Calculated properties

| compound | symmetry | method | shear modulus [GPa] | Young's modulus E [GPa] |
|---|---|---|---|---|
| Sc-Nb-Ni-Sn compound ScNbNi2Sn2 | No. 160 | r²SCAN+rVV10 | 80 | 199 |
| Ta5Ga3B | P63/mcm | r2SCAN | 141 | 345 |
| BiPt2Te3 (bismuth platinum telluride) | No. 164 | r2SCAN | 26 | 68 |
| magnesium bromide | No. 166 | r²SCAN+rVV10 | 12 | 31 |
| La-Ni-Rh compound La2NiRh | No. 38 | r2SCAN | 17 | 47 |
| Ti-Ni compound Ti2Ni | No. 227 | LDA | 42 | 115 |
| YSeCl | No. 59 | r2SCAN | 13 | 32 |
| K6OTe2 | Fm-3m | r²SCAN+rVV10 | 10 | 24 |
| Nb2Cr2C3 (niobium chromium carbide) | No. 63 | r2SCAN | 123 | 311 |
| ZrMnSb | P4/nmm | r2SCAN | 37 | 100 |
| Gd-Ru-In compound Gd2Ru2In | No. 127 | r2SCAN | 19 | 53 |
| MnAs2O6 | No. 162 | r²SCAN+U | 76 | 196 |
| Ca3Pd4As4 (calcium palladium arsenide) | No. 71 | r2SCAN | 32 | 85 |
| Tb-Pt-Sn compound TbPtSn | No. 189 | r2SCAN | 59 | 153 |
| Sr-Au compound SrAu5 | No. 191 | r2SCAN | 27 | 75 |
| La-Zn-In compound La2Zn5In | No. 38 | PBEsol | 42 | 105 |